{"compound": "tetragonal rubidium calcium chloride", "space_group": "P4/mbm", "system": "(100) surface plane, 7.4-Å-thick slab", "method": "PBEsol", "surface energy per unit area [J/m2]": 0.24}
{"compound": "hexagonal Zr₂NiZn₃ intermetallic", "space_group": "P6₃/mmc", "system": "(101̄0) surface plane, 4.4-Å-thick slab", "method": "r2SCAN", "surface energy per unit area [J/m2]": 1.65}
{"compound": "NaCa3Bi2H", "space_group": "Immm", "system": "(100) surface, 11.5 Å film", "method": "r2SCAN", "surface energy per unit area [J/m2]": 0.93}
{"compound": "tetragonal copper manganese selenide Cu₄MnSe₄", "space_group": "I4̄2m", "system": "(001) surface plane, 11.1-Å-thick slab", "method": "PBEsol", "surface energy per unit area [J/m2]": 0.69}
{"compound": "Ti3Al", "space_group": "P63/mmc", "system": "(10-10) surface, 14.8 Å film", "method": "PBEsol", "surface energy per unit area [J/m2]": 2.25}
{"compound": "orthorhombic TaPt₂Ni intermetallic", "space_group": "Pmmn", "system": "(100) surface plane, 11.0-Å-thick slab", "method": "optB86b-vdW", "remark": "doubtful: it includes the strain energy of another functional's geometry", "surface energy per unit area [J/m2]": 2.38}
{"compound": "tetragonal In₂Ga₂BAs₅", "space_group": "I4̄m2", "system": "(100) surface plane, 7.9-Å-thick slab", "method": "HSE06", "remark": "doubtful: it includes the strain energy of another functional's geometry", "surface energy per unit area [J/m2]": 0.51}
{"compound": "monoclinic Ag₈Zn₂Ga intermetallic", "space_group": "C2/m", "system": "(001) surface plane, 12.2-Å-thick slab", "method": "PET-OMat-S (machine-learned potential)", "surface energy per unit area [J/m2]": 0.88}